{"compound": "YMg2Pt", "space_group": "No. 63", "method": "r2SCAN", "volume per atom [Å³ per atom]": 21.8}
{"compound": "Ta8Rh", "space_group": "No. 139", "method": "r2SCAN", "volume per atom [Å³ per atom]": 17.5}